First-principles data

Calculations on Na2Si4O9 (P-1) with r2SCAN+rVV10 (remark: with most of the surface rearranged) yield an elongation ratio of the Wulff shape of 1.23, a flatness of the Wulff construction of 1.95, a surface area fraction of the dominant form on the equilibrium crystal shape of 28 %, an average surface energy of the equilibrium crystal shape of 0.79 J/m2, an E$_{form}$ (5 nm NP) of -2.735 eV/atom and an equilibrium morphology sphericity of 0.81.
Calculations on V$_3$O$_7$ (#139) with r²SCAN yield an elongation ratio of the Wulff shape of 2.37, a flatness of the Wulff construction of 1, a surface area fraction of the dominant form on the equilibrium crystal shape of 81 %, an average surface energy of the equilibrium crystal shape of 0.48 J/m2 and an E$_{form}$ (5 nm NP) of -2.473 eV/atom.
With r2SCAN+rVV10, we obtain for V$_2$Ca$_2$O$_7$ (#2) an elongation ratio of the Wulff shape of 1.16, a flatness of the Wulff construction of 1.21, a surface area fraction of the dominant form on the equilibrium crystal shape of 23 %, an average surface energy of the equilibrium crystal shape of 0.77 J/m2, an E$_{form}$ (5 nm NP) of -2.972 eV/atom and an equilibrium morphology sphericity of 0.90.
Calculations on Th13O14Te12 (P4/nmm) with r2SCAN+rVV10 yield an elongation ratio of the Wulff shape of 1, a surface area fraction of the dominant form on the equilibrium crystal shape of 70 % and an average surface energy of the equilibrium crystal shape of 0.55 J/m2.